{"formula": "BiCd2AsSe6", "sg": "#157", "case": "lattice parameters set to Cd2BiAsTe6 values", "xc": "DFT (PBE)", "density of electronic states g(E) within roughly 0.2 eV on either side of the Fermi level [states/eV per atom]": 1.023}